{"compound": "fluorine substituting for oxygen in amorphous InGaZnO4 with a low density of 5.53 g/cm³", "system": "fourfold O site in the pristine host, with Zn at 1.98 Å and In at 2.15, 2.40 and 2.40 Å", "method": "HSE", "remark": "a learned potential made the glass; not checked against measurements; one site in one model", "trap depth Ec − Et (1+/1-) [eV]": -0.65}